1. trimethyl(pyrrolidino)silane adsorbed on Si(100)-(2×1), with one OH and one H on each dimer, and every OH on the same side of the row, coverage 0.85 per nm², intact: rev-vdW-DF2//r2SCAN+rVV10 (remark: not checked against measurements) Ead (negative values indicate attraction to the surface) -0.88 eV
2. the gas-phase reaction SiH3N(C(CH3)(NCH3))(CH3) → SiH3NC(CH3)(NCH3) + CH3: r2SCAN+rVV10//PBE0-D3(BJ) (remark: not checked against measurements; a species has a lower, rearranged form) molar reaction enthalpy at 298 K 310.6 kJ/mol
3. amorphous In-Ga-Zn oxide (In:Ga:Zn = 2:1:1), Zn atom (neighbours O at 1.92, 1.95, 2.06 and 2.07 Å; H at 1.90 Å; nearest metal Zn at 3.04 Å; 1.9 Å from the defect) at interstitial H (charge 0; as H on metal; nearest metals Zn at 1.8 Å, Zn at 1.9 Å, In at 2.0 Å, Zn at 2.4 Å and Ga at 3.2 Å): HSE06 on r2SCAN geometries (remark: a learned potential made the glass; this form is never the stable one in HSE06) integrated s spin density within the atom's PAW sphere -0.005 electrons, p-projected spin density integrated over the atomic PAW sphere -0.003 electrons, d-projected spin population within the atomic PAW sphere 0.030 electrons
4. reaction of [La(H₂O)₉]³⁺ with H₂PO₄⁻ in water to give [La(H₂PO₄)(H₂O)₈]²⁺ and H₂O, ligand, in any protonation state: phosphate: PBE0-D3(BJ)/SMD//B3LYP-D4 with no outer waters (remark: the same calculation in ωB97M-V/SMD missed its lab check; the method's mean absolute error on like measurements is 8.8 log units) log K for binding at 25 °C 4.6
5. [RuO(OH)₄](aq) + H₂O₂(aq) = [RuO(O₂)(OH)₂(H₂O)](aq) + H₂O, ligand, in any protonation state: peroxide: ωB97M-V/C-PCM//B3LYP-D4 with no outer waters (remark: not checked against measurements, and ωB97M-V/SMD's mean absolute error on binding constants is 8.1 log units; a ligand is largely a radical, so the oxidation state is only formal) log10 equilibrium constant (25 °C) 3.2
6. reaction Ru(C2H5)Cp(CO)2* → Ru(cyclo[CCHCHCHCH])(C2H5)(CO)2* + H* on Ru(10-15) precovered with 8.9 NH per nm², 1.69 nm² cell: harmonic transition-state theory on optB88-vdW//rev-vdW-DF2 (remark: the same calculation in rev-vdW-DF2 missed its lab check on clean surfaces' barriers; may be too fast, as any rise to the separated fragments isn't counted) log10 of the rate constant of the forward reaction in s⁻¹ at 200 °C 3.2, log10 of the rate constant of the forward reaction in s⁻¹ at 300 °C 5.0, log10 of the rate constant of the forward reaction in s⁻¹ at 400 °C 6.3, log10 of the reactive sticking coefficient at 300 °C, neglecting site blocking by the layer -1.6
7. tetragonal MgPd₅P [P4/mmm]: DFT (PBEsol) (remark: not checked against measurements) ballistic-limit conductance per cross-sectional area, current crossing the (001) plane 0.455 ×10¹⁵ S/m², ballistic-limit conductance per cross-sectional area, current crossing the (100) plane 0.341 ×10¹⁵ S/m², ballistic-limit conductance per cross-sectional area, current crossing the (110) plane 0.368 ×10¹⁵ S/m², ballistic-limit conductance per cross-sectional area, current crossing the (101) plane 0.413 ×10¹⁵ S/m², ballistic-limit conductance per cross-sectional area, current crossing the (111) plane 0.409 ×10¹⁵ S/m², orientation-averaged ballistic conductance per unit area 0.417 ×10¹⁵ S/m²
8. Be–Be pair (neutral atoms, isolated), lowest electronic state found, spin-unrestricted: scalar-relativistic r2SCAN total spin squared ⟨S²⟩ at an interatomic distance of 0.05 Å 2.01, total spin squared ⟨S²⟩ at an interatomic distance of 0.07 Å 2.01, total spin squared ⟨S²⟩ at an interatomic distance of 0.1 Å 2.01, total spin squared ⟨S²⟩ at an interatomic distance of 0.125 Å 2.01, total spin squared ⟨S²⟩ at an interatomic distance of 0.15 Å 2.01, total spin squared ⟨S²⟩ at an interatomic distance of 0.2 Å 2.01